Simulation summary

Sr2CoGe2O7 (P-421m) was studied in r²SCAN+U shifted to the HSE06 gap, where its n(E ⊥ c) at 589 nm equals 1.76 and its refractive index n in the crystallographic c direction at λ = 589 nm equals 1.79.

rhombohedral InBiCa2O6 (R-3, No. 148) was studied in r²SCAN shifted to the HSE06 gap, where its n(E ⊥ c) at 589 nm equals 2.20 and its refractive index n in the crystallographic c direction at λ = 589 nm equals 2.24.

monoclinic PbSrBa2Se4 (P2/m, No. 10) was studied in r²SCAN+rVV10 shifted to the HSE06 gap, where its refractive index for 589 nm light polarised at an angle of 9° to the a-axis equals 2.65, its refractive index at 589 nm approximately along c* equals 2.67 and its n (E ∥ b, λ = 589 nm) equals 2.70.

K4RaU3O12 (R-3m) was studied in r²SCAN shifted to the HSE06 gap with spin–orbit coupling, where its n(E ⊥ c) at 589 nm equals 1.96 and its refractive index n in the crystallographic c direction at λ = 589 nm equals 1.94.

Within r²SCAN shifted to the HSE06 gap, TlAgMg2S4 (I-42m) is found to have a n(E ⊥ c) at 589 nm of 2.81 and a refractive index n in the crystallographic c direction at λ = 589 nm of 2.62.

monoclinic CrAgO3F (C2/m, No. 12) was studied in r²SCAN shifted to the HSE06 gap, where its refractive index along c* at a wavelength of 589 nm equals 2.04, its n (E ∥ b, λ = 589 nm) equals 2.41 and its refractive index along the a axis at 589 nm equals 2.50.

Within r²SCAN+rVV10 shifted to the HSE06 gap, monoclinic RhH2Cl6 (C2/c, No. 15) is found to have a refractive index along the a axis at 589 nm of 1.59, a refractive index along c* at a wavelength of 589 nm of 2.21 and a n (E ∥ b, λ = 589 nm) of 3.01.

Within r²SCAN+U shifted to the HSE06 gap, triclinic Co2Nd5O12 (P1, No. 1) is found to have a refractive index for 589 nm light polarised at an angle of 9° to the a-axis of 2.38, a n at 589 nm along the indicatrix axis 11° from the crystallographic c axis of 2.67 and a n(589 nm) at 32° from the b axis of 3.28.

C8H14N2O7S2 (P2/c) was studied in r²SCAN+rVV10 shifted to the HSE06 gap, where its n at 589 nm along the indicatrix axis 6° from the crystallographic c axis equals 1.64, its n (E ∥ b, λ = 589 nm) equals 1.72 and its refractive index n for 589 nm light polarised nearly normal to the b–c plane equals 1.78.

K2Po(OH)6 (R-3) was studied in r²SCAN shifted to the HSE06 gap with spin–orbit coupling, where its n(E ⊥ c) at 589 nm equals 1.86 and its refractive index n in the crystallographic c direction at λ = 589 nm equals 1.87.

rhombohedral VGaIn2O6 (R3, No. 146) was studied in r²SCAN+U shifted to the HSE06 gap, where its n(E ⊥ c) at 589 nm equals 2.12 and its refractive index n in the crystallographic c direction at λ = 589 nm equals 2.05.

Rb2K2OCl2 (I4/mmm) was studied in r²SCAN+rVV10 shifted to the HSE06 gap, where its n(E ⊥ c) at 589 nm equals 1.61 and its refractive index n in the crystallographic c direction at λ = 589 nm equals 1.67.

trigonal Ta3TeIBr6 (P3m1, No. 156) was studied in r²SCAN+rVV10 shifted to the HSE06 gap, where its n(E ⊥ c) at 589 nm equals 2.40 and its refractive index n in the crystallographic c direction at λ = 589 nm equals 2.98.

orthorhombic InAgF4 (Cmmm, No. 65) was studied in r²SCAN shifted to the HSE06 gap, where its refractive index along the a axis at 589 nm equals 1.59, its n (E ∥ b, λ = 589 nm) equals 1.54 and its refractive index n in the crystallographic c direction at λ = 589 nm equals 1.58.

Within r²SCAN+rVV10 shifted to the HSE06 gap, triclinic C20H19ClN2O (P1, No. 1) is found to have a n(589 nm) at 46° from the b axis of 1.70, a n at 589 nm along the indicatrix axis 31° from the crystallographic c axis of 1.92 and a refractive index for 589 nm light polarised at an angle of 39° to the a-axis of 2.02.

triclinic Ba2CmMoO6 (P-1, No. 2) was studied in r²SCAN+U shifted to the HSE06 gap, where its n(589 nm) at 40° from the b axis equals 2.44, its n at 589 nm along the indicatrix axis 52° from the crystallographic c axis equals 2.45 and its refractive index for 589 nm light polarised at an angle of 37° to the a-axis equals 2.71.

Within r²SCAN+U shifted to the HSE06 gap, orthorhombic MnNa5O4 (Pmn21, No. 31) is found to have a refractive index along the a axis at 589 nm of 1.84, a n (E ∥ b, λ = 589 nm) of 1.76 and a refractive index n in the crystallographic c direction at λ = 589 nm of 1.77.

monoclinic K3VMo3O13·2H2O (C2/m, No. 12) was studied in r²SCAN shifted to the HSE06 gap, where its n (E ∥ b, λ = 589 nm) equals 1.97, its refractive index n for 589 nm light polarised nearly normal to the b–c plane equals 1.99 and its n at 589 nm along the indicatrix axis 4° from the crystallographic c axis equals 2.00.

Within r²SCAN shifted to the HSE06 gap, orthorhombic SnScF5 (Immm, No. 71) is found to have a refractive index along the a axis at 589 nm of 1.64, a n (E ∥ b, λ = 589 nm) of 1.65 and a refractive index n in the crystallographic c direction at λ = 589 nm of 1.66.

tetragonal AgErTe2 (P-421m, No. 113) was studied in r²SCAN+rVV10 shifted to the HSE06 gap, where its n(E ⊥ c) at 589 nm equals 3.75 and its refractive index n in the crystallographic c direction at λ = 589 nm equals 3.70.

orthorhombic Cr2YSrO8 (F222, No. 22) was studied in r²SCAN+U shifted to the HSE06 gap, where its refractive index along the a axis at 589 nm equals 1.94, its n (E ∥ b, λ = 589 nm) equals 0.92 and its refractive index n in the crystallographic c direction at λ = 589 nm equals 1.09.

layered MnLi2O3 was studied in r²SCAN+U shifted to the HSE06 gap, where its refractive index along c* at a wavelength of 589 nm equals 2.17, its n (E ∥ b, λ = 589 nm) equals 2.33 and its refractive index along the a axis at 589 nm equals 2.34.

Within r²SCAN shifted to the HSE06 gap, Na2BaRuF8 (P2/m) is found to have a n at 589 nm along the indicatrix axis 41° from the crystallographic c axis of 1.50, a n (E ∥ b, λ = 589 nm) of 1.52 and a refractive index for 589 nm light polarised at an angle of 41° to the a-axis of 1.56.

SrCaSi2P4 (I-4) was studied in r²SCAN shifted to the HSE06 gap, where its n(E ⊥ c) at 589 nm equals 3.30 and its refractive index n in the crystallographic c direction at λ = 589 nm equals 3.05.

Within r²SCAN+U shifted to the HSE06 gap, Na2NiPd2O6 (C2/m) is found to have a refractive index along c* at a wavelength of 589 nm of 2.25, a n (E ∥ b, λ = 589 nm) of 2.69 and a refractive index along the a axis at 589 nm of 2.71.

Mg30NiMnO32 (P4/mmm) was studied in r²SCAN+U shifted to the HSE06 gap, where its n(E ⊥ c) at 589 nm equals 1.71 and its refractive index n in the crystallographic c direction at λ = 589 nm equals 1.74.

Within r²SCAN shifted to the HSE06 gap, triclinic MoPaLi2O6 (P-1, No. 2) is found to have a n(589 nm) at 12° from the b axis of 1.74, a refractive index at 589 nm approximately along c* of 1.95 and a refractive index for 589 nm light polarised at an angle of 39° to the a-axis of 1.97.

hexagonal SnCuLa3Se7 (P63, No. 173) was studied in r²SCAN+rVV10 shifted to the HSE06 gap, where its n(E ⊥ c) at 589 nm equals 3.08 and its refractive index n in the crystallographic c direction at λ = 589 nm equals 3.01.

Within r²SCAN shifted to the HSE06 gap, Sr3La3Zn2RuO12 (Cm) is found to have a refractive index for 589 nm light polarised at an angle of 12° to the a-axis of 2.23, a n(589 nm) at 3° from the b axis of 2.26 and a n at 589 nm along the indicatrix axis 25° from the crystallographic c axis of 2.30.

tetragonal EuLi2SiSe4 (I-42m, No. 121) was studied in r²SCAN shifted to the HSE06 gap, where its n(E ⊥ c) at 589 nm equals 2.28 and its refractive index n in the crystallographic c direction at λ = 589 nm equals 2.26.

monoclinic Be2Li2O3 (C2/c, No. 15) was studied in r²SCAN shifted to the HSE06 gap, where its n (E ∥ b, λ = 589 nm) equals 1.65, its n at 589 nm along the indicatrix axis 7° from the crystallographic c axis equals 1.65 and its refractive index n for 589 nm light polarised nearly normal to the b–c plane equals 1.67.

hexagonal SrAs (P-62m, No. 189) was studied in r²SCAN+rVV10 shifted to the HSE06 gap, where its n(E ⊥ c) at 589 nm equals 2.79 and its refractive index n in the crystallographic c direction at λ = 589 nm equals 4.10.